Computed values

tetragonal V5S4 (space group #87) | r2SCAN+rVV10 | average DOS within approximately ±0.4 eV of the Fermi level 0.593 states/eV per atom
hexagonal In6Au4Rb (space group #187) | DFT (PBEsol) (remark: doubtful) | average DOS within approximately ±0.4 eV of the Fermi level 0.312 states/eV per atom
AlB2-type niobium diboride (space group #191), hafnium on the niobium site, under +1.2% of biaxial strain in the (0001) plane, 1 in 8 | DFT (PBEsol) | average DOS within approximately ±0.4 eV of the Fermi level 0.311 states/eV per atom
rhombohedral Fe3Li3TeO8 (space group #166) | r2SCAN meta-GGA (remark: doubtful) | average DOS within approximately ±0.4 eV of the Fermi level 0.234 states/eV per atom | near-EF spin polarization -99.99 %